Calculated properties

Q: What does r2SCAN with HSE06 band edges give for Ga vacancy in LiGaSi2O6 in C2/c (remark: The perfect crystal gains by a distortion that a defect or a carrier set off in another calculation, so it is probably unstable at 0 K, and these numbers are for the undistorted form)?
A: The free-to-bound emission linewidth at 300 K (electron capture in charge state -2) is 0.86 eV.